Simulation summary

With DFT (LDA), we obtain for antipolar Pbca-HfO2 with 6.25% of the host cations replaced by scandium and 1.56% of the oxygen sites left vacant to compensate (clamped to the polar phase's (111) plane at +3% biaxial strain, in its own lowest orientation, one quasi-random Hf30Sc2O63 cell) (remark: not checked against measurements) a total energy difference with respect to the Pca2_1 ferroelectric film of 5.7 meV per formula unit.
With DFT (LDA), we obtain for antipolar Pbca-HfO2 with 6.25% of the host cations replaced by yttrium and 1.56% of the oxygen sites left vacant to compensate (clamped to the polar phase's (111) plane at +2% biaxial strain, in its own lowest orientation, one quasi-random Hf30Y2O63 cell) (remark: not checked against measurements) a total energy difference with respect to the Pca2_1 ferroelectric film of -7.1 meV per formula unit.